First-principles data

compound; space group; method; result
AcVAsO6; P312; r2SCAN+U; "shortest As–O distance 1.84 Å; shortest V–O distance 1.93 Å; shortest Ac–O distance 2.54 Å"
CmClF2; Cmcm; DFT (r2SCAN); "nearest-neighbour distance d(Cm–F) 2.39 Å; nearest-neighbour distance d(Cm–Cl) 2.85 Å"
Hf-Zr-Mo compound Hf2ZrMo; P4/mmm, no. 123; DFT (r2SCAN); "shortest Hf–Mo distance 2.84 Å; shortest Hf–Zr distance 3.17 Å"
Dy5Si3B; P6_3/mcm, no. 193; DFT (r2SCAN); "shortest Dy–B distance 2.58 Å; shortest Dy–Si distance 2.97 Å"
Tl2NiF4 (thallium nickel fluoride); I4/mmm, no. 139; r2SCAN+U; "shortest Ni–F distance 1.99 Å; shortest Tl–F distance 2.86 Å"
InCrS3; P21/m; r2SCAN+rVV10; "shortest Cr–S distance 2.40 Å; shortest In–S distance 2.44 Å"
Nb-W compound Nb3W5; Im-3m, no. 229; DFT (r2SCAN); "shortest Nb–W distance 2.78 Å; closest W–W contact distance 2.78 Å"
La-Zr-Ir compound LaZr2Ir2; I4/mmm, no. 139; DFT (r2SCAN); "closest Ir–Ir contact distance 2.62 Å; shortest Zr–Ir distance 2.69 Å; shortest La–Ir distance 3.48 Å"
Ti5Pt2C3 (titanium platinum carbide); R-3m, no. 166; DFT (r2SCAN); "shortest Ti–C distance 2.08 Å; shortest Ti–Pt distance 2.75 Å"
Au6SnGe2 (gold tin germanide); C2/m, no. 12; DFT (r2SCAN); "shortest Au–Ge distance 2.60 Å; shortest Au–Sn distance 2.76 Å"
Fe6OF11; Amm2, no. 38; r2SCAN+U; "shortest Fe–O distance 1.93 Å; shortest Fe–F distance 1.98 Å"
anti-Ruddlesden-Popper Sr4P2O; I4/mmm; r2SCAN+rVV10; "shortest Sr–O distance 2.39 Å; shortest Sr–P distance 3.03 Å"
Cs4HBr2F; P2/m, no. 10; r2SCAN+rVV10; "shortest Cs–F distance 3.06 Å; shortest Cs–H distance 3.15 Å; shortest Cs–Br distance 3.50 Å"
NiMoO(PO4)2; Pnma, no. 62; r2SCAN+U; "shortest P–O distance 1.50 Å; shortest Mo–O distance 1.75 Å; shortest Ni–O distance 1.97 Å"
Sr2Ga7Si (strontium gallium silicide); P-4m2, no. 115; DFT (r2SCAN); "closest Ga–Ga contact distance 2.52 Å; shortest Ga–Si distance 2.60 Å; shortest Sr–Ga distance 3.40 Å"
Sc6SbAs2P3; C2/m, no. 12; DFT (r2SCAN); "shortest Sc–P distance 2.62 Å; shortest Sc–As distance 2.73 Å; shortest Sc–Sb distance 2.85 Å"